Computed values

We ran r2SCAN meta-GGA on Ta8Nb5 (P-1) and found that its volume is 18.0 Å³ per atom.
We ran r2SCAN+rVV10 shifted to the HSE06 gap on tetragonal Ga2TeSe2 (I41md) and found that its refractive index at 589 nm (across c) is 2.79 and its refractive index at 589 nm (along c) is 2.77.
We ran r2SCAN meta-GGA on monoclinic NiRuGe (Cm) and found that its interband ε2 (0.5 eV) is 81, its interband ε2 (0.75 eV) is 53, its interband ε2 (1 eV) is 48, its interband ε2 (1.25 eV) is 37, its interband ε2 (1.5 eV) is 30 and its interband ε2 (2 eV) is 24.
We ran r2SCAN meta-GGA on orthorhombic HfTiBi (Pnma) and found that its nearest neighbours (Ti–Bi) is 2.83 Å and its nearest neighbours (Hf–Bi) is 2.99 Å.
When Ca2Zn3Ga (Cm) is calculated with r2SCAN meta-GGA, the colour CIELAB (L*) is 85, the colour CIELAB (a*) is -3, the colour CIELAB (b*) is 5 and the colour CIELAB (C*) is 6.
We ran r2SCAN+rVV10 on monoclinic ReCl2F6 (Pc) and found that its mean Bader basin volume (Re) is 8.9 Å³, its mean Bader basin volume (Cl) is 28.4 Å³ and its mean Bader basin volume (F) is 15.1 Å³.
When tetragonal La2AgSb (P4/mmm) is calculated with r2SCAN+rVV10, the field gradient Vzz (Sb) is -7.87 ×10²¹ V/m², the field gradient's asymmetry (Sb) is 0.00, the quadrupole coupling size (Sb) is 103 MHz and the highest NQR line (Sb) is 31.0 MHz.
When NiMn2I6 (C2/m) is calculated with r2SCAN+U+rVV10 shifted to the HSE06 gap, the refractive index at long wavelengths is 2.22, the electronic permittivity is 4.93, the refractive index at 589 nm is 2.35, the birefringence at long wavelengths is 0.076, the birefringence at 589 nm is 0.102 and the onset of direct absorption at 1 per μm is 2.57 eV.